Within AM05, MgGaAlSe4 [I-4] is found to have a mean electron mass of 0.20 m_e. Within r2SCAN meta-GGA, MgCdZnO3 [Cm] is found to have a mean electron mass of 0.23 m_e.